## a-InGaZnO (In:Ga:Zn = 4:2:3), O atom (neighbours Zn at 1.95 Å (which has 5 O), In at 2.04 Å (5 O), In at 2.12 Å (6 O); 2.78 Å from the defect) at an O vacancy (charge 0; the missing O was bonded to 4 In; nearest metals In at 2.2 Å, In at 2.2 Å, In at 2.4 Å, In at 2.4 Å and In at 3.1 Å)
HSE06 on r2SCAN geometries results
remark: such values missed their lab check; a learned potential made the glass
quadrupole coupling C_Q of ¹⁷O: 3.78 MHz
field-gradient asymmetry η: 0.71